compound & space group & functional & E_exf [meV/Å^2] & E_exf [meV per atom] & monolayer ionization energy [eV] \\
\hline
Sb & Cmce & r2SCAN+rVV10 & 29.2 & 151 & 4.10 \\